* Sc₃₅GeN₃₂ (space group No. 99): r²SCAN density 4.26 g/cm³, energy above competing phases 40 meV/atom, cohesive energy 6.44 eV/atom, states at Fermi level 0.14 per eV per atom
* WO₃ (space group No. 13): r²SCAN density 4.48 g/cm³, energy above competing phases 86 meV/atom, cohesive energy 6.35 eV/atom [expt.: WO3 (P21/c): density 7.16 g/cm³ (crystalline, approximate), cohesive energy 2439.8 kJ/mol (enthalpy of atomisation at 298.15 K)]
* AlVMoO₇ (space group No. 2): r²SCAN density 3.57 g/cm³, energy above competing phases -2 meV/atom, cohesive energy 5.92 eV/atom
* BiMg₂ScO₆ (space group No. 146): PBEsol density 5.69 g/cm³, energy above competing phases 27 meV/atom
* MgIn4Sn (space group P-6m2): r2SCAN+rVV10 density 6.66 g/cm³, energy above competing phases 87 meV/atom, cohesive energy 2.62 eV/atom, states at Fermi level 0.44 per eV per atom
* Ta₃C₂N (space group No. 71): r²SCAN density 14.63 g/cm³, energy above competing phases 85 meV/atom, cohesive energy 8.14 eV/atom, states at Fermi level 0.28 per eV per atom
* GaAsSe (space group No. 55): r²SCAN density 4.80 g/cm³, energy above competing phases -5 meV/atom, cohesive energy 3.24 eV/atom
* Hf₂Te (space group No. 129): r2SCAN+D3 density 11.05 g/cm³, energy above competing phases 15 meV/atom, states at Fermi level 0.57 per eV per atom
* Ta35AgTe5Se5 (space group P4): r2SCAN+rVV10 density 13.50 g/cm³, energy above competing phases 42 meV/atom, cohesive energy 7.20 eV/atom, states at Fermi level 0.66 per eV per atom
* SrCa₂Al₂N₄ (space group No. 9): r²SCAN density 3.69 g/cm³, energy above competing phases 18 meV/atom, cohesive energy 4.87 eV/atom
* LiMn₂As (space group No. 115): r²SCAN density 5.35 g/cm³, energy above competing phases 346 meV/atom, cohesive energy 2.92 eV/atom, states at Fermi level 0.43 per eV per atom
* Th₅Pt₂In₄ (space group No. 55): r²SCAN density 11.35 g/cm³, energy above competing phases 23 meV/atom, cohesive energy 5.36 eV/atom, states at Fermi level 0.66 per eV per atom
* Ho₆Ni₁₃Ga₃ (space group No. 164): r²SCAN density 10.04 g/cm³, energy above competing phases 47 meV/atom, states at Fermi level 0.69 per eV per atom
* GdMnBi₂ (space group No. 129): r²SCAN density 9.80 g/cm³, energy above competing phases 54 meV/atom, cohesive energy 3.47 eV/atom, states at Fermi level 0.21 per eV per atom
* BeGa₂SiN₄ (space group No. 82): r²SCAN density 4.96 g/cm³, energy above competing phases 28 meV/atom, cohesive energy 5.16 eV/atom
* TaNTe (space group P4/nmm): r²SCAN density 7.10 g/cm³, energy above competing phases 246 meV/atom, cohesive energy 5.64 eV/atom, states at Fermi level 0.56 per eV per atom
* Ti₄Co₄SnSb₃ (space group No. 215): r²SCAN density 7.49 g/cm³, cohesive energy 4.60 eV/atom, states at Fermi level 0.883 per eV per atom
* Al₂₈SnC₂₀ (space group No. 148): r²SCAN density 3.16 g/cm³, cohesive energy 5.37 eV/atom
* CrAlSi (space group No. 43): r²SCAN density 4.66 g/cm³, energy above competing phases 60 meV/atom, cohesive energy 4.09 eV/atom, states at Fermi level 0.21 per eV per atom
* Sr₂Pa₂O₇ (space group No. 227): SCAN density 6.88 g/cm³
* CeTh₆HfO₁₆ (space group No. 8), nonmagnetic calculation: r²SCAN density 9.70 g/cm³, cohesive energy 7.85 eV/atom
* PtAsP (space group No. 198): r²SCAN density 9.90 g/cm³, energy above competing phases 17 meV/atom, cohesive energy 4.65 eV/atom
* AgCO3 (space group Cmcm): r²SCAN density 4.09 g/cm³, energy above competing phases 32 meV/atom, cohesive energy 4.67 eV/atom
* Sr₃Pb₃Bi₆Te₁₆ (space group No. 166): r2SCAN+rVV10 density 7.04 g/cm³, energy above competing phases 78 meV/atom, cohesive energy 3.13 eV/atom, states at Fermi level 0.51 per eV per atom